Computed values

According to PBEsol, LuTaSe4 [P2/c] (remark: without LO-TO splitting) has a top zone-centre optical mode of 265 cm^-1. According to LDA, InAl3P3As [P3m1] has a ΔEf of -0.5 eV per atom. At the MVS level, Al3P2As [Imm2] shows a calculated E_gap of 2.1 eV. At the HSE06 level, Sc2GaP [Cmcm] shows an average volume per atom of 19 Å3/atom. According to DD-RSH-CAM, In2Ga2PSb3 [Cm] (at 3 GPa) has a calculated E_gap of 0.9 eV. According to r2SCAN, Lu3RhNi2 [P4/mmm] has an a-axis lattice constant of 3.276 Å, a unit-cell edge length c of 9.991 Å, a density of 11.54 g/cm³, an average nearest-neighbour interatomic distance of 2.846 Å and an average bond length from Rh to its 8 closest atoms of 2.879 Å. At the PET-OMat-S (machine-learned potential) level, Ca2ScS3 [P-3m1] (on the lattice of Ca2YS3) (remark: without LO-TO splitting) shows a top zone-centre optical mode of 282 cm^-1. At the LDA level, Al3AsSb2 [Imm2] shows a mh* (harmonic average over directions) of 0.184 m_0.